| Compound | System | Theory | Remark | Isotropic ¹⁷⁷Hf hyperfine coupling a [MHz] | Axial ¹⁷⁷Hf hyperfine coupling b (A∥ = a + 2b) [MHz] |
|---|---|---|---|---|---|
| m-hafnium(IV) oxide | $\mathrm{La_{Hf}}$, charge +1, spin 1, about C1 symmetry, nucleus: Hf with 7 O at 2.02 to 2.45 Å, 2.05 Å from the atom with the most spin | DD-PBE0 on HSE06 geometries | a lower, rearranged state exists; the isotropic part lacks core polarization | -11.0 | -0.49 |